Computed values

Compound	Symmetry	System	Method	Total magnetic moment per atom [μB/atom]
TiCrN	P4/nmm	(100) surface, 5.9 Å thin film	DFT (PBEsol)	0.27